DFT results

formula & symmetry & case & method & work function [eV] \\
\hline
HfZrCN & Pmn2$_1$, no. 31 & (100) face, 9.7-Å-thick slab & r²SCAN+D3(BJ) & 3.62 \\